First-principles data

Compound; Symmetry; System; Functional; Remark; Nitrogen-14 hyperfine interaction tensor eigenvalue closest to zero [MHz]; Intermediate-magnitude principal value of the ¹⁴N hyperfine tensor [MHz]; Principal ¹⁴N hyperfine coupling constant of largest magnitude [MHz]; Core-polarization correction to the ¹⁴N Fermi-contact hyperfine coupling [MHz]
wurtzite AlN; -; pair made of a magnesium atom occupying an aluminum lattice site and a zirconium atom occupying an aluminum lattice site (Mg(Al)–Zr(Al)), charge -1, spin 1/2, about Cs symmetry, nucleus: N with 3 Al at 1.86 to 1.87 Å and 1 Zr at 2.25 Å, 2.25 Å from the atom with the most spin; DFT-HSE06; -; 0.24; -4.00; -4.45; -0.51
wurtzite GaN; P63mc; Al on Ga's site next to F on N's site, charge +1, spin 1/2, about Cs symmetry, nucleus: N with 4 Ga at 1.91 to 1.97 Å, 3.75 Å from the atom with the most spin, mean of 2 alike; DFT-HSE06; this charge is never the stable one; 9.63; 9.70; 13.1; -0.88
beta-Si3N4; P63/m; interstitial Ag, charge -2, spin 1/2, about Cs symmetry, nucleus: N with 3 Si at 1.67 to 1.74 Å, 3.98 Å from the atom with the most spin; DFT-HSE06; this charge is never the stable one; 6.07; 6.13; 7.71; -0.32
cubic BN; F-43m, #216; pair made of a boron-site vacancy and a hydrogen interstitial (V(B)–H(i)), charge 0, spin 1, about C3v symmetry, nucleus: N with 3 B at 1.51 to 1.53 Å, with the most spin, mean of 3 alike; DFT-HSE06; -; 7.43; 7.92; 49.9; -14.1